Simulation summary

An ordered monolayer of the thiol C8H18S (R-SH → RS* + H*, R = octyl, H* on a surface anion) on pristine anatase TiO2(101) (2.58 molecules per nm², 1 per cell) was studied in optB88-vdW on rev-vdW-DF2 geometries (remark: not checked against measurements; protons moved, so the layer isn't quite the equation's product), where its reaction energy per molecule relative to the uncoated surface and gas-phase molecules (negative = favorable) equals -1.72 eV. Zn5Y (#191) (r2SCAN structure) was studied in LAK, where its average Fermi velocity equals 8.43 ×10⁵ m/s. Within r²SCAN+rVV10, the reaction Si-N + HCl → Si-Cl + H-N of one molecule with one Si-N bond in Si3N4 in non-crystalline form (at one 1.77 Å bond picked for a low transition state, with the attacked Si bonded to 4 N, and the leaving N to 3 Si at angles of 108° and 123° to the bond) (remark: a learned potential made the glass; the molecule splits at another bond first; the attacked bond doesn't fully break) is found to have a zero-point vibrational energy correction to the reaction energy (isolated molecule and bare glass as reactants) of 0.18 eV. the gas-phase reaction SiI3OCH3 → SiI2OCH3 + I was studied in rev-vdW-DF2//PBE0-D3(BJ), where its molar enthalpy of reaction at 298 K equals 272.0 kJ mol⁻¹.